Calculated properties

Within ωB97M-V//ωB97X-D3(BJ), the gas-phase dissociative ionization e⁻ + H2O → OH⁺ + H + 2 e⁻ (remark: not checked against measurements) is found to have a thermodynamic energy threshold E_thr at 0 K of 17.97 eV.

the gas-phase dissociative ionization e⁻ + Hf(OMe)3(SMe) → Hf(OMe)3 + SMe⁺ + 2 e⁻ was studied in ωB97M-V//ωB97X-D3(BJ) (remark: not checked against measurements), where its thermodynamic energy threshold E_thr at 0 K equals 13.09 eV.

GaO⁺ formation from gas-phase GaO2 (e⁻ + GaO2 → GaO⁺ + O + 2e⁻) was studied in ωB97M-V//ωB97X-D3(BJ) (remark: not checked against measurements; unsure, as CCSD(T) disagrees), where its thermodynamic energy threshold E_thr at 0 K equals 12.74 eV.

Within ωB97M-V//ωB97X-D3(BJ), the gas-phase dissociative ionization e⁻ + ZnMe2(NH3) → ZnMe(NH3) + CH3⁺ + 2 e⁻ (remark: not checked against measurements) is found to have a thermodynamic energy threshold E_thr at 0 K of 12.95 eV.